## body-centered tetragonal NbO2 (space group #88), P interstitial
DD-RSH-CAM results
remark: this charge state isn't settled
nearest-neighbor P-O distance (charge state +7): 1.63 Å